Simulation summary

crystal & system & functional & surface-normal KE of SiBr at 9.09 fs [eV] & surface-normal KE of SiBr at 18.56 fs [eV] & surface-normal KE of SiBr at 28.31 fs [eV] & surface-normal KE of SiBr at 38.43 fs [eV] & surface-normal KE of SiBr at 50.73 fs [eV] & surface-normal KE of SiBr at 61.79 fs [eV] \\
\hline
Si(111), with one H on each top Si atom, then modified (H replaced by Br: 0.9 per nm²) & recoil ejection of SiBr from the surface, kick along the outward normal to the group SiBr as a whole, which has 3 Si-Si bonds to the surface and whose Si lies 2.26 Å below the highest atom, 1.15 nm² cell at 0 K, one trajectory after a recoil of 18.78 eV & r2SCAN molecular dynamics & 17.87 & 15.67 & 13.38 & 11.96 & 10.79 & 9.81 \\